ωB97M-V/SMD//B3LYP-D4 run on aqueous cleavage of the Zn-O bond of Zn(OH)(H2O)2-OZn(OH)(H2O)2 (a cluster model of an oxide of In, Ga, Zn or Sn, such as IGZO or ITO) by water (helped by NH3), hydrolysis reaction, 3 additional explicit waters, etchant concentration 1 mol/L (remark: this method missed its lab check; includes the metal's uptake of water; the metal may hold too few waters; forms with a further bridge, which can be much lower, were left out) finished: Gibbs energy of the transition state relative to the separated reactants (Zn-O breaks, 25 °C) = 19.2 kJ/mol
PBEsol run on tetragonal CuAl₂ (I4/mcm), Nb randomly substituted for Al, defect-to-lattice-site ratio 2.9:100, corresponding to 4% of the aluminum positions (remark: many defects may have changed form on relaxing) finished: shortest distance from Nb to the nearest Nb = 3.54 Å, shortest distance from Nb to the nearest Cu = 2.65 Å, shortest distance from Nb to the nearest Al = 2.60 Å, shortest distance from Cu to the nearest Cu = 2.36 Å, shortest distance from Cu to the nearest Al = 2.40 Å, shortest distance from Al to the nearest Al = 2.60 Å